First-principles data

| Formula | Space group | Case | Theory | Remark | Result |
|---|---|---|---|---|---|
| O4TiW | Cmmm | - | MACE-MPA-0 (machine-learned potential) | doubtful: it relaxed to a cell whose proportions differ from the given one's by over 8% | arithmetic mean of the Voigt and Reuss shear moduli 70.41 GPa; polycrystalline Young's modulus (Hill) 188.0 GPa; Hill-averaged Poisson ratio 0.335; polycrystalline longitudinal sound velocity 6.333 km/s; polycrystalline transverse sound velocity 3.154 km/s; θD^el 465.9 K |
| alpha-sodium aluminate | - | (0001)-plane biaxial strain: +2.4% | PBE | - | effective mass of electrons 0.37 m₀ |
| Bi7Sb | R3m | +1% uniaxial strain along [0001] | PBE | - | atomic volume 36.6 Å3/atom |
| PbSi | P3m1 | - | PBE | - | N(E) within ~0.2 eV of EF 0.407 states/eV per atom |
| PtSe4Sn | - | 2D sheet | rSCAN | - | VBM depth below vacuum 5.79 eV |
| MgO2Zn | P3m1 | - | r²SCAN+rVV10 | - | atomic volume 11.7 Å3/atom |
| Co5Ir | Amm2 | at 6 GPa | PBE | - | cell parameter a 4.057 Å; unit-cell edge length b 2.557 Å; lattice constant c 13.05 Å; ρ_calc 11.95 g cm⁻³; mean distance to the closest neighbouring atom 2.466 Å; smallest first-neighbour distance of iridium 2.513 Å |
| GaN2Y | R-3m | - | GW (G₀W₀@PBE) | - | calculated direct gap Eg,dir 2.433 eV |